{"compound": "amorphous InGaZnO4 of low density (5.24 g/cm³)", "system": "Zn atom (neighbours O at 1.94, 1.95, 1.96 and 2.07 Å; nearest metal Ga at 2.63 Å; 4.95 Å from the defect) at an O vacancy holding one H (charge 0; as H on metal; the missing O was bonded to 2 In and 1 Ga; nearest metals Ga at 2.0 Å, In at 2.3 Å, In at 2.9 Å, Ga at 3.0 Å and In at 3.5 Å)", "method": "DFT-r2SCAN", "remark": "not checked against measurements; a learned potential made the glass; it may ionize in a larger cell; the isotropic part lacks core polarization; this form is never the stable one in HSE06", "a_iso(⁶⁷Zn) [MHz]": 25.8, "⁶⁷Zn hyperfine tensor eigenvalue closest to zero [MHz]": 22.4, "⁶⁷Zn hyperfine principal value (intermediate in magnitude) [MHz]": 25.0, "⁶⁷Zn hyperfine principal value (largest in magnitude) [MHz]": 29.9}
{"compound": "amorphous gallium zinc oxide with an atomic Ga:Zn ratio of 1:2", "system": "Zn atom (neighbours O at 1.93 and 1.97 Å; H at 1.64 Å; nearest metal Zn at 2.78 Å; 1.58 Å from the defect) at an O vacancy holding one H (charge 0; as H on metal; the missing O was bonded to 4 Zn; nearest metals Zn at 1.5 Å, Zn at 1.6 Å, Zn at 1.8 Å, Zn at 2.4 Å and Zn at 3.5 Å)", "method": "DFT-r2SCAN", "remark": "not checked against measurements; a learned potential made the glass; the isotropic part lacks core polarization; this form is never the stable one in HSE06", "a_iso(⁶⁷Zn) [MHz]": -26.4, "⁶⁷Zn hyperfine tensor eigenvalue closest to zero [MHz]": -12.7, "⁶⁷Zn hyperfine principal value (intermediate in magnitude) [MHz]": -30.8, "⁶⁷Zn hyperfine principal value (largest in magnitude) [MHz]": -35.7}